* GaNb₄Te₆Se₂ in #44: r2SCAN+rVV10 field gradient Vzz (Ga) -1.76 ×10²¹ V/m², field gradient's asymmetry (Ga) 0.66, quadrupole coupling size (Ga) 7.29 MHz, highest NQR line (Ga) 3.90 MHz, field gradient Vzz (Se) -2.50 ×10²¹ V/m², field gradient's asymmetry (Se) 0.40